Simulation summary

Ga₄Ag₈Y (#139) by r²SCAN -> ρλ along the worst axis 17.8 ×10⁻¹⁶ Ω m²
InAg₂Ba₂ (#127) by r²SCAN -> ρλ along the worst axis 19.6 ×10⁻¹⁶ Ω m²
Cu₄YP₂ (#136) by r²SCAN -> ρλ along the worst axis 20.8 ×10⁻¹⁶ Ω m²
IrSrGe (#194) by r²SCAN -> ρλ along the worst axis 35.3 ×10⁻¹⁶ Ω m²
AgCuLa₄ (#123) by r²SCAN -> ρλ along the worst axis 32.4 ×10⁻¹⁶ Ω m², transport spin polarisation -9 %
HgRb₂Br (#63) by r2SCAN+rVV10 -> ρλ along the worst axis 391 ×10⁻¹⁶ Ω m²
NiCo₈Y₃ (#166) by r²SCAN -> ρλ along the worst axis 17.6 ×10⁻¹⁶ Ω m², transport spin polarisation 53 %
Al₈Au₄LaSi (#139) by r²SCAN -> ρλ along the worst axis 36.6 ×10⁻¹⁶ Ω m²
GaTi₈Si₂ (#12) by r²SCAN -> ρλ along the worst axis 56.8 ×10⁻¹⁶ Ω m²
V4ZnAl (P4/mmm) by r²SCAN -> ρλ along the worst axis 138 ×10⁻¹⁶ Ω m²
Pb₂PtRb (#63) by r²SCAN -> ρλ along the worst axis 48.3 ×10⁻¹⁶ Ω m²
InY₃N₂ (#194) by r²SCAN -> ρλ along the worst axis 187 ×10⁻¹⁶ Ω m²